First-principles data

| Formula | Case | Method | Remark | Elastic constant C11 [GPa] | Elastic constant C12 [GPa] | Elastic constant C13 [GPa] | Elastic constant C33 [GPa] | Elastic constant C44 [GPa] |
|---|---|---|---|---|---|---|---|---|
| wurtzite ZnO with 4.17% Li and 4.17% B on the cation sublattice | zero pressure, one Zn44Li2B2O48 SQS, single-domain state | DFT-r2SCAN | not checked against measurements | 205 | 121 | 106 | 218 | 40 |